{"compound": "Ta3NbSn2O12", "space_group": "P1", "method": "HSE06", "energy of mixing from Ta2SnO6 and Nb2SnO6 in the C2/c structure [meV/atom]": -0.052}
{"compound": "(11-20)-oriented CsCrSe2 surface", "space_group": "R-3m", "system": "3.9 Å slab", "method": "PBEsol+DMFT", "largest lasting moment of a d shell in the paramagnet [μB]": 3.179, "largest instantaneous moment of a d shell [μB]": 3.433}
{"compound": "ZrSSe", "space_group": "P2/m", "system": "isolated sheet, 3-layer", "method": "r2SCAN+rVV10", "cleavage energy [J/m²]": 0.31}
{"compound": "GaAlPAs", "space_group": "P3m1", "system": "neutral antisite Al on the P sublattice (Al_P), 36 atoms per supercell", "method": "HSE06", "calculated gap between filled and empty levels [eV]": 0.116, "largest spin moment on one atom [μB]": 0.173}
{"compound": "LaAuS2", "space_group": "C2/m", "method": "TASK", "calculated widest gap near the Fermi level [eV]": 2.493, "calculated gap between filled and empty levels [eV]": 2.493}
{"compound": "ZrTiSiGe", "space_group": "Pm", "system": "(010) surface, 5.5 Å film", "method": "PET-OMat-S (machine-learned potential)", "surface energy [J/m²]": 1.56}
{"compound": "Ti3IrRh2", "space_group": "P4/mmm", "system": "Nb replacing Ti (Nb_Ti) (next to 8 Rh and 4 Ti), site fraction 1/12", "method": "HISS", "density of states within about 0.4 eV of the Fermi level [states/eV per atom]": 0.579}
{"compound": "Pt5InBi", "space_group": "P4/mmm", "system": "Sn replacing Bi (Sn_Bi), site fraction 1/4", "method": "MS-B86bl", "density of states within about 0.4 eV of the Fermi level [states/eV per atom]": 0.393}
{"compound": "WAl12", "space_group": "Im-3", "system": "Pb replacing Al (Pb_Al), site fraction 1/24", "method": "PET-OMAD-S (machine-learned potential)", "substitution energy [eV]": 1.28}
{"compound": "Ti3CuZn2", "space_group": "P4/mmm", "method": "HSE06", "remark": "doubtful: it includes the strain energy of another functional's geometry", "energy of formation [eV per atom]": -0.07}
{"compound": "PtNi2", "system": "(001)-oriented film, about 11 Å thick, with iron in place of the outermost nickel", "method": "HSE06", "remark": "doubtful: the cells may be in different spin or electronic states, so their differences needn't come from the stated change", "work function [eV]": 4.75}
{"compound": "(100)-oriented stannite CuZn2InS4 surface", "space_group": "I-42m", "system": "13.6 Å slab", "method": "HLE16", "ionization potential [eV]": 6.42}